dehydrated amorphous SiO2 with strained, exposed Si sites and 1.4 free OH/nm², surface O atom (bonded to H and Si; 0.3 Å below the surface's top heavy atom; one of 2 alike) by r²SCAN ΔSCF on r²SCAN+rVV10 geometries (remark: its lab check passed, but had no case like this; one small patch, and a learned potential made the glass; the surface is metastable, as it has a lower form) → O 1s core-electron binding energy (CEBE) relative to vacuum after calibration to a single measured line 538.64 eV, O 1s CLS relative to the substrate component 0.47 eV, initial-state O 1s chemical shift referenced to the substrate signal -0.32 eV, relaxation contribution to the O 1s chemical shift with respect to the substrate peak 0.79 eV